| Formula | System | Theory | Clamped-ion piezoelectric coefficient e33 [C m⁻²] | Internal-relaxation part of the piezoelectric stress coefficient e33 [C m⁻²] | Elastic constant C33 without internal-strain relaxation [GPa] |
|---|---|---|---|---|---|
| wurtzite-structure Zn0.67Mg0.33O with 16.7% of its cation sites occupied by Ca | stress-free, one quasi-random Zn24Mg16Ca8O48 cell, single domain | r²SCAN+rVV10 | -0.39 | 2.23 | 249 |
| polar orthorhombic Hf0.5Zr0.5O2 (Pca2₁) with C on 1.56% of anion sites, charge-compensated by vacancies on 1.56% of O sites | stress-free, one quasi-random Hf16Zr16CO62 cell, single domain, axis 1 the long one and 3 along the polarization as counted from fluorite | r²SCAN+rVV10 | 0.60 | -1.71 | 448 |